Calculations on Mg4VPAs6 in Cm with PBEsol yield a formation energy of -0.17 eV per atom.
With PBEsol, we obtain for monoclinic KLaSn2O6 in C2/m an electron effective mass of 0.46 electron masses.